Calculations on η-Hf3N2 in R-3m with MS-PBEl yield a volume of 13.8 Å³ per atom. Calculations on W3Mn in Cmmm with DFT-HSE06 (remark: doubtful) yield a volume of 15.7 Å³ per atom.